First-principles data

formula & space group & case & method & remark & result \\
\hline
PFeNi$_2$O$_6$ & R3 & - & DFT (PBE) & - & density 5.450 g/cm³; mean distance to the nearest neighbour 1.808 Å; lattice constant a 4.814 Å; mean distance from the P site to its 6 nearest neighbours 1.743 Å \\
ordered KCl$_{0.5}$Br$_{0.5}$ & R$\bar{3}$m & - & HSE06@PBE & - & computed band gap 5.78 eV \\
PbSi3C2Ge2 & P3m1 & at 4 GPa & GFN1-xTB (tight binding) & - & density of states within about 0.2 eV of the Fermi level 0.236 states/eV per atom \\
In$_2$Al$_2$NAs$_3$ & R3m & - & DFT (PBE) & - & density of states within about 0.2 eV of the Fermi level 0.089 states/eV per atom \\
ScNbCo$_2$Bi$_2$ & R3m & - & DFT (PBEsol) & doubtful: it includes the strain energy of another functional's geometry & formation energy -0.35 eV/atom \\
NiPS3 & - & sheet & DFT (PBEsol) & doubtful & density of states within about 0.2 eV of the Fermi level 0.612 states/eV per atom \\
HfZrNbN$_3$ & Imm2 & biaxial ε$_∥$ = -0.8%, (001) plane & DFT (PBE) & doubtful & longest distance from Hf to its first shell of neighbours 2.239 Å \\
SnCSi$_2$O$_8$ & C2 & (010)-plane biaxial strain: +3%, cell clamped out of plane & HSE06@PBE & - & computed smallest direct gap 4.723 eV \\
ordered GaP$_{0.5}$As$_{0.5}$ & Cmm2 & -3% axial strain along [100] at fixed cross-section & DFT (PBEsol) & - & hole mass (harmonic mean over directions) 0.160 m_e; energy relative to the unstrained cell 9.858 meV/atom; uniaxial stress, positive in tension -4.860 GPa \\
PtGeNi2Si4 & P2/m & - & SevenNet-l3i5 (machine-learned potential) & - & shear modulus (Hill average) 41.19 GPa; Young's modulus (Hill average) 112.6 GPa; Poisson's ratio (Hill average) 0.367; longitudinal speed of sound in a polycrystal 5.267 km/s; transverse speed of sound in a polycrystal 2.416 km/s; elastic Debye temperature 331.4 K \\
BaMnWSnO$_6$ & F$\bar{4}$3m & - & DFT (PBEsol) & - & formation energy -2.04 eV/atom \\
ordered GeHf$_{0.5}$Ti$_{0.5}$O$_3$ & P4/mmm & with the lattice vectors of Sn$_2$HfTiO$_6$ & DFT (PBEsol) & - & mean distance to the nearest neighbour 2.115 Å; mean distance from the Ge site to its 12 nearest neighbours 2.834 Å \\
ZnHfP2 & R3m & - & PET-MAD-S 1.6 (machine-learned potential) & - & volume 22.5 Å³/atom \\
GeSe & - & nanosheet, uniaxial strain of +1.5% parallel to the shortest primitive vector & DFT (LDA) & - & electron affinity 3.64 eV \\
TaP & P-6m2 & on the lattice of MoP & DFT (PBEsol) & - & lowest optical phonon at the zone centre (negative if imaginary) 420.7 cm⁻¹ \\
Co2FeGa & Fm-3m & - & DFT (PBEsol) & - & elastic Debye temperature 488.8 K \\
thortveitite-type Mn$_2$P$_2$O$_7$ & - & biaxial ε$_∥$ = +0.5%, (100) plane & hybrid DFT (HSE06) & - & largest spin moment on one atom 4.598 μB \\
Fe$_2$SiP & Pmc2$_1$ & non-spin-polarized & DFT (PBE) & - & volume 11.3 Å³/atom \\
CSi$_2$ & Imma & at a pressure of 3 GPa & GFN1-xTB (tight binding) & - & volume 13.2 Å³/atom \\
NaSbS$_2$ & R$\bar{3}$m & - & DFT (PBEsol) & - & lowest optical phonon at the zone centre (negative if imaginary) 77.46 cm⁻¹ \\
ordered Hg$_{0.5}$Zn$_{0.5}$S$_{0.5}$Te$_{0.5}$ & R3m & at a pressure of 4 GPa & DFT (r2SCAN) & - & lowest optical phonon at the zone centre (negative if imaginary) 27.17 cm⁻¹ \\
PtS$_2$ & - & nanosheet, with the lattice vectors of PtSe$_2$ & DFT (PBE) & - & electron affinity 4.87 eV \\
RhCo$_3$ & Cmmm & - & rSCAN & - & magnetic moment 1.67 μB/atom \\
CrAlBr$_6$ & - & nanosheet, with the lattice vectors of CrFeBr$_6$ & DFT (LDA) & - & electron affinity 5.03 eV \\